First-principles data

With r2SCAN, we obtain for an additional N atom in a-Mo2C (one model cell, minimum-energy site, neighbouring Mo atoms at 1.98, 2.00, 2.10, 2.11 and 2.20 Å) (remark: a learned potential made the glass) a net Bader charge of the nitrogen atom of -1.41 e, an approximate partial volume of N of 4.9 Å^3 and a maximum atomic displacement in the host (occurring for Mo) of 0.40 Å.